First-principles data

1. orthorhombic Ag$_3$PSe$_4$ [Pmn2$_1$]: r²SCAN principal EFG component V$_{zz}$ at the P site -0.084 ×10²¹ V/m², asymmetry parameter of the electric field gradient at P 0.59
2. tetragonal Ti$_2$VZnC [P4/mmm]: r²SCAN principal EFG component V$_{zz}$ at the C site -0.55 ×10²¹ V/m², asymmetry parameter of the electric field gradient at C 0.04
3. YbNi [Pnma]: r²SCAN principal EFG component V$_{zz}$ at the Ni site 2.22 ×10²¹ V/m², asymmetry parameter of the electric field gradient at Ni 0.10, absolute value of the nuclear quadrupole coupling constant of nickel 8.69 MHz, highest Ni NQR frequency 4.35 MHz
4. monoclinic Zr$_5$TiRh$_6$ [C2/m]: r²SCAN principal EFG component V$_{zz}$ at the Ti site 1.09 ×10²¹ V/m², asymmetry parameter of the electric field gradient at Ti 0.86, absolute value of the nuclear quadrupole coupling constant of titanium 6.52 MHz, highest Ti NQR frequency 1.29 MHz
5. Rb2Hg2PdCl8 [C2/m]: r2SCAN+rVV10 principal EFG component V$_{zz}$ at the Rb site -2.57 ×10²¹ V/m², asymmetry parameter of the electric field gradient at Rb 0.26, absolute value of the nuclear quadrupole coupling constant of rubidium 8.30 MHz, highest Rb NQR frequency 4.19 MHz
6. hexagonal Au$_6$Zn$_6$Ga [P6/mmm]: r²SCAN principal EFG component V$_{zz}$ at the Zn site 2.33 ×10²¹ V/m², asymmetry parameter of the electric field gradient at Zn 0.54, absolute value of the nuclear quadrupole coupling constant of zinc 6.87 MHz, highest Zn NQR frequency 1.96 MHz, principal EFG component V$_{zz}$ at the Ga site 1.64 ×10²¹ V/m², asymmetry parameter of the electric field gradient at Ga 0.00
7. tetragonal Ba$_2$Au$_4$GeSi$_3$ [P$\bar{4}$m2]: r²SCAN principal EFG component V$_{zz}$ at the Ba site 3.33 ×10²¹ V/m², asymmetry parameter of the electric field gradient at Ba 0.19, absolute value of the nuclear quadrupole coupling constant of barium 19.0 MHz, highest Ba NQR frequency 9.55 MHz, principal EFG component V$_{zz}$ at the Ge site -10.3 ×10²¹ V/m², asymmetry parameter of the electric field gradient at Ge 0.00
8. monoclinic KCm$_2$F$_8$ [C2/m]: r²SCAN principal EFG component V$_{zz}$ at the K site -0.42 ×10²¹ V/m², asymmetry parameter of the electric field gradient at K 0.74, absolute value of the nuclear quadrupole coupling constant of potassium 0.617 MHz, highest K NQR frequency 0.335 MHz